Computed values

According to r2SCAN, Sr2Pt4ZnSb3 (P-4m2, no. 115) has a worst-axis ρ_0λ of 32.3 ×10⁻¹⁶ Ω m².

According to r2SCAN, SrZn3Al4 (P4/mmm, no. 123) has a worst-axis ρ_0λ of 37.9 ×10⁻¹⁶ Ω m².

According to r2SCAN, Sr4Pd4Si (P42/n, no. 86) has a worst-axis ρ_0λ of 32.4 ×10⁻¹⁶ Ω m².

According to r2SCAN, ScFeGe (P4/nmm, no. 129) has a worst-axis ρ_0λ of 188 ×10⁻¹⁶ Ω m².